DFT results

wurtzite gallium(III) nitride (space group P6<sub>3</sub>mc), substitutional rhenium on the gallium site (ReGa), charge +3, spin 1/2, about Cs symmetry, nucleus: Ga with 4 N at 1.91 to 2.05 Å, 3.28 Å from the atom with the most spin, mean of 4 alike by r²SCAN on HSE06 geometries (remark: the isotropic part lacks core polarization; in a test radical the isotropic part was over 25% off the all-electron value) -> Fermi contact term for ⁶⁹Ga 66.9 MHz, b(⁶⁹Ga) (axial hf term, A∥ = a + 2b) 6.22 MHz
beta-Ga2O3 (space group C2/m), Zn on Ga's site next to Zr on Ga's site, charge +1, spin 1/2, on the Ga site with 4 O at a mean 1.84 Å and the Ga site with 6 O at a mean 2.00 Å, about C1 symmetry, nucleus: Ga with 4 O at 1.83 to 1.87 Å, 3.19 Å from the atom with the most spin by r²SCAN on HSE06 geometries (remark: the isotropic part lacks core polarization; in a test radical the isotropic part was over 25% off the all-electron value) -> Fermi contact term for ⁶⁹Ga -35.2 MHz, b(⁶⁹Ga) (axial hf term, A∥ = a + 2b) 0.80 MHz